Compound & Symmetry & Theory & Result \\
\hline
Co$_2$NiPd$_6$ & C2/m & r2SCAN meta-GGA & volume per atom 14 Å³/atom \\
Y$_2$Ni$_4$PdAs$_3$ & P$\bar{4}$m2 & r2SCAN meta-GGA & interband ε$_2$ at 0.5 eV 67; interband ε$_2$ at 0.75 eV 36; interband ε$_2$ at 1 eV 31; interband ε$_2$ at 1.25 eV 26; interband ε$_2$ at 1.5 eV 22; interband ε$_2$ at 2 eV 15 \\
GdOsRhSi$_2$ & I$\bar{4}$m2 & r2SCAN meta-GGA & bulk resistivity times mean free path along the axis where the product is largest 22.3 ×10⁻¹⁶ Ω m² \\
HfCu$_3$Si$_2$ & C2/m & r2SCAN meta-GGA & average imaginary part of the interband relative permittivity (800–2500 nm) 31 \\